Simulation summary

According to DFT (PBEsol), AuAg [P4/nmm, No. 129] has a (ρλ)_c of 9.871 10⁻¹⁶ Ω m².